First-principles data

[CCSD(T)//ωB97X-D3(BJ)] reaction of HfI4 with HBr to form HfBrI3 and HI in the gas phase (remark: the same calculation in ωB97M-V missed its lab check on activation energies; its basis overbinds saddles with such heavy atoms, so the barrier is probably too low): activation enthalpy at 298 K relative to the separated reactants on the singlet surface = 22.6 kJ/mol
[ωB97M-V//ωB97X-D3(BJ)] reaction of SiCl(CH3)3 with HI to form SiClI(CH3)2 and CH4 in the gas phase (remark: this method missed its lab check on activation energies): activation enthalpy at 298 K relative to the separated reactants on the singlet surface = 145.7 kJ/mol
[ωB97M-V//ωB97X-D3(BJ)] vapor-phase protonolysis MeCpPtMe3 + PH3 → Pt(CH3)3(PH2) + MeCpH, MeCpH: 1-methylcyclopentadiene (remark: this method missed its lab check on activation energies; the saddle lies below the separated products): activation enthalpy at 298 K relative to the separated reactants on the singlet surface = 99.2 kJ/mol
[r²SCAN-D4//ωB97X-D3(BJ)] reaction of MoI4 with N2H4 to form Mo(NH2NH)I3 and HI in the gas phase (remark: the same calculation in ωB97M-V missed its lab check on activation energies; the saddle lies below the separated products): 298 K activation enthalpy for the triplet channel measured from the separated-reactant asymptote = -23.3 kJ/mol
[PBE0-D3(BJ)//ωB97X-D3(BJ)] the gas-phase ligand exchange Ti(CH3)Cl3 + SiH2I2 → Ti(CH3)Cl2I + SiH2ClI (remark: not checked against measurements): activation enthalpy at 298 K relative to the separated reactants on the singlet surface = 82.6 kJ/mol
[PBE0-D3(BJ)//ωB97X-D3(BJ)] the gas-phase protolysis SiBr(OH)3 + H2O → Si(OH)4 + HBr (remark: the same calculation in ωB97M-V missed its lab check on activation energies): activation enthalpy at 298 K relative to the separated reactants on the singlet surface = 42.8 kJ/mol
[CCSD(T)//ωB97X-D3(BJ)] reaction of Ta(NH2)3Cl2 with NH3 to form Ta(NH2)4Cl and HCl in the gas phase (remark: the same calculation in ωB97M-V missed its lab check on activation energies; the saddle lies below the separated products; its basis overbinds saddles with such heavy atoms, so the barrier is probably too low): activation enthalpy at 298 K relative to the separated reactants on the singlet surface = 40.4 kJ/mol
[PW6B95-D3(BJ)//ωB97X-D3(BJ)] gas-phase abstraction Ru(EtCp)2 + F → Ru(cyclo[C(CHCH3)CHCHCHCH])(EtCp) + HF (remark: the same calculation in ωB97M-V missed its lab check on activation energies): enthalpy of activation at 298 K (doublet pathway, from separated reactants) = -135.6 kJ/mol
[PW6B95-D3(BJ)//ωB97X-D3(BJ)] metathesis reaction Rh(CH2CHCH2)3 + Zn(C2H5)2 → Rh(CH2CHCH2)2(C2H5) + Zn(CH2CHCH2)(C2H5) in the gas phase (remark: not checked against measurements; the saddle lies below the separated products; part of the path wasn't followed, so the barrier may be higher; a lower saddle may exist): activation enthalpy at 298 K relative to the separated reactants on the singlet surface = 25.3 kJ/mol
[ωB97M-V//ωB97X-D3(BJ)] reaction of SiH2Cl2 with HBr to form SiH2BrCl and HCl in the gas phase (remark: this method missed its lab check on activation energies): activation enthalpy at 298 K relative to the separated reactants on the singlet surface = 141.8 kJ/mol
[r²SCAN-D4//ωB97X-D3(BJ)] gas-phase oxidative addition NbHCp2 + NH3 → NbH2(NH2)Cp2 (remark: the same calculation in ωB97M-V missed its lab check on activation energies): activation enthalpy at 298 K relative to the separated reactants on the singlet surface = 35.1 kJ/mol
[CCSD(T)//ωB97X-D3(BJ)] the gas-phase ligand exchange Ti(CH3)Cl3 + SiCl4 → TiCl4 + SiCl3CH3 (remark: not checked against measurements; its basis overbinds saddles with such heavy atoms, so the barrier is probably too low): activation enthalpy at 298 K relative to the separated reactants on the singlet surface = 145.8 kJ/mol
[r²SCAN-D4//ωB97X-D3(BJ)] gas-phase silylation Co(acac)2 + SiHCl3 = Co(SiCl3)(acac) + Hacac, Hacac: acetylacetone (enol), acac: acetylacetonate (remark: not checked against measurements; the saddle lies below the separated products): enthalpic barrier on the quartet potential energy surface at 298 K with respect to infinitely separated reactants = 107.0 kJ/mol
[PBE0-D3(BJ)//ωB97X-D3(BJ)] homogeneous gas reaction OsO4 + CH3OH → OsO3(CH3O)(OH) (addition route) (remark: not checked against measurements): activation enthalpy at 298 K relative to the separated reactants on the singlet surface = 90.8 kJ/mol
[PW6B95-D3(BJ)//ωB97X-D3(BJ)] gas-phase ligand exchange Mo((CH3)3CN)2Cl2 + Si2H6 → MoH((CH3)3CN)2Cl + SiH3SiH2Cl (remark: not checked against measurements): activation enthalpy at 298 K relative to the separated reactants on the singlet surface = 72.2 kJ/mol
[r²SCAN-D4//ωB97X-D3(BJ)] reaction of Ta(CH3)3ClF with HF to form Ta(CH3)3F2 and HCl in the gas phase (remark: the same calculation in ωB97M-V missed its lab check on activation energies): activation enthalpy at 298 K relative to the separated reactants on the singlet surface = 3.8 kJ/mol
[ωB97M-V//ωB97X-D3(BJ)] protolytic ligand substitution of MoF6(g) with CH3C(O)OH(g) that produces Mo(CH3C(O)O)F5(g) and releases HF(g) (remark: this method missed its lab check on activation energies; the saddle lies below the separated products): activation enthalpy at 298 K relative to the separated reactants on the singlet surface = 32.5 kJ/mol
[ωB97M-V//ωB97X-D3(BJ)] reaction of MoCl5 with HBr to form MoBrCl4 and HCl in the gas phase (remark: this method missed its lab check on activation energies): enthalpy of activation at 298 K (doublet pathway, from separated reactants) = 20.4 kJ/mol
[PBE0-D3(BJ)//ωB97X-D3(BJ)] oxygen atom transfer between CoCl2 and N2O to give CoOCl2 and N2 in the gas phase (remark: the same calculation in ωB97M-V missed its lab check on activation energies; a far lower saddle may exist): enthalpic barrier on the quartet potential energy surface at 298 K with respect to infinitely separated reactants = 150.0 kJ/mol
[PW6B95-D3(BJ)//ωB97X-D3(BJ)] the gas-phase insertion YCl3 + SiF2 → Y(SiClF2)Cl2 (remark: the same calculation in ωB97M-V missed its lab check on activation energies): activation enthalpy at 298 K relative to the separated reactants on the singlet surface = -29.1 kJ/mol
[PBE0-D3(BJ)//ωB97X-D3(BJ)] reaction of Sn(NH2)Cl3 with NH3 to form Sn(NH2)2Cl2 and HCl in the gas phase (remark: the same calculation in ωB97M-V missed its lab check on activation energies; the saddle lies below the separated products): activation enthalpy at 298 K relative to the separated reactants on the singlet surface = 31.3 kJ/mol
[CCSD(T)//ωB97X-D3(BJ)] protolytic ligand substitution of GaF3(g) with CH3C(O)OH(g) that produces Ga(CH3C(O)O)F2(g) and releases HF(g) (remark: the same calculation in ωB97M-V missed its lab check on activation energies; the saddle lies below the separated products; its basis overbinds saddles with such heavy atoms, so the barrier is probably too low): activation enthalpy at 298 K relative to the separated reactants on the singlet surface = -74.4 kJ/mol
[r²SCAN-D4//ωB97X-D3(BJ)] reaction of gaseous SiH(N(CH3)2)3 with Zn(C2H5)2 to give Si(CH2CH3)(N(CH3)2)3 and ZnH(C2H5) (remark: not checked against measurements): activation enthalpy at 298 K relative to the separated reactants on the singlet surface = 87.0 kJ/mol
[r²SCAN-D4//ωB97X-D3(BJ)] the gas-phase ligand exchange ReF6 + SiH2Cl2 → ReClF5 + SiH2ClF (remark: not checked against measurements; strong spin-orbit coupling is left out): enthalpy of activation at 298 K (doublet pathway, from separated reactants) = 100.3 kJ/mol
[r²SCAN-D4//ωB97X-D3(BJ)] the gas-phase ligand exchange Pt(MeCp)(CH3)3 + SiH(CH3)3 → PtH(MeCp)(CH3)2 + Si(CH3)4 (remark: not checked against measurements; part of the path wasn't followed, so the barrier may be higher; a far lower saddle may exist): activation enthalpy at 298 K relative to the separated reactants on the singlet surface = 159.8 kJ/mol
[PW6B95-D3(BJ)//ωB97X-D3(BJ)] gas-phase oxidative addition of CH3CH2I to Co(CH2CHCH2)(CO)2 to form Co(CH2CHCH2)(C2H5)I(CO)2 (remark: the same calculation in ωB97M-V missed its lab check on activation energies; backside and radical paths weren't searched): activation enthalpy at 298 K relative to the separated reactants on the singlet surface = 111.8 kJ/mol
[r²SCAN-D4//ωB97X-D3(BJ)] gas-phase protolysis Pt(CH3O)(CH3)2Cp + CH3OH → Pt(CH3O)2(CH3)Cp + CH4 (remark: the same calculation in ωB97M-V missed its lab check on activation energies; part of the path wasn't followed, so the barrier may be higher): activation enthalpy at 298 K relative to the separated reactants on the singlet surface = 126.2 kJ/mol
[PW6B95-D3(BJ)//ωB97X-D3(BJ)] the gas-phase oxidative addition Rh(C2H4)2(acac) + Si2H6 → Rh(C2H4)2(SiH3)2(acac), acac: acetylacetonate (remark: the same calculation in ωB97M-V missed its lab check on activation energies): activation enthalpy at 298 K relative to the separated reactants on the singlet surface = 43.2 kJ/mol
[r²SCAN-D4//ωB97X-D3(BJ)] reaction of Ta(CH3O)2Cl3 with CH3OH to form Ta(CH3O)3Cl2 and HCl in the gas phase (remark: the same calculation in ωB97M-V missed its lab check on activation energies; the saddle lies below the separated products): activation enthalpy at 298 K relative to the separated reactants on the singlet surface = -14.4 kJ/mol
[PW6B95-D3(BJ)//ωB97X-D3(BJ) (ωB97X-V for some structures)] gas-phase reaction Ru(CH2CHCHCH2)(C6H5C2H5) + O ⟶ Ru(cyclo[C(CHCH3)CHCHCHCHCH])(CH2CHCHCH2) + OH, an abstraction, PhEt: ethylbenzene (remark: the same calculation in ωB97M-V missed its lab check on activation energies; the saddle lies below the separated products): 298 K activation enthalpy for the triplet channel measured from the separated-reactant asymptote = -126.9 kJ/mol
[PW6B95-D3(BJ)//ωB97X-D3(BJ)] reaction of AlCl3 with HBr to form AlBrCl2 and HCl in the gas phase (remark: the same calculation in ωB97M-V missed its lab check on activation energies; the saddle lies below the separated products): activation enthalpy at 298 K relative to the separated reactants on the singlet surface = -17.1 kJ/mol
[PBE0-D3(BJ)//ωB97X-D3(BJ)] metathesis reaction WCl6 + GeH4 → WHCl5 + GeH3Cl in the gas phase (remark: not checked against measurements; part of the path wasn't followed, so the barrier may be higher): activation enthalpy at 298 K relative to the separated reactants on the singlet surface = 96.7 kJ/mol